compound, space group, method, mass per unit volume [g/cc], decomposition energy (negative if stable) [meV/atom]
monoclinic Fe₃GaO₄F₄, "Pm, no. 6", r²SCAN+U, 4.77, 26